DFT results

cubic W-Re compound W$_{3}$Re (space group Pm$\bar{3}$n), ε$_{biax}$ = -4.5% in the (001) plane, all other strains zero / DFT-PBEsol / mean distance to the nearest neighbour 2.482 Å / shortest distance from W to its first shell of neighbours 2.380 Å / longest distance from W to its first shell of neighbours 3.017 Å